{"formula": "Sn3GaIn4Zr8", "sg": "I4/mmm, no. 139", "xc": "r2SCAN", "density [g/cm3]": 7.735, "mean nearest-neighbour distance [Å]": 3.084, "unit-cell parameter a [Å]": 6.318, "cell parameter along the c axis [Å]": 17.37, "average distance from the Sn site to its 12 nearest neighbors [Å]": 3.104}
{"formula": "Ga8Ni3CoCa4", "sg": "Cm, no. 8", "xc": "r2SCAN", "density [g/cm3]": 5.506, "mean nearest-neighbour distance [Å]": 2.542, "unit-cell parameter a [Å]": 7.993, "unit-cell edge length b [Å]": 13.75, "cell parameter along the c axis [Å]": 5.602, "interaxial angle β in the conventional cell [°]": 111.0}
{"formula": "BaBi2In2O7", "sg": "R32", "xc": "HSE06", "density [g/cm3]": 5.830, "mean nearest-neighbour distance [Å]": 2.102, "unit-cell parameter a [Å]": 5.857, "cell parameter along the c axis [Å]": 25.80, "average distance from the In site to its 4 nearest neighbors [Å]": 2.043}
{"formula": "TiCo4Rh3", "sg": "Pmm2, no. 25", "xc": "r2SCAN", "remark": "doubtful", "density [g/cm3]": 9.724, "mean nearest-neighbour distance [Å]": 2.534, "unit-cell parameter a [Å]": 2.745, "unit-cell edge length b [Å]": 4.193, "cell parameter along the c axis [Å]": 8.787, "average distance from the Ti site to its 12 nearest neighbors [Å]": 2.646}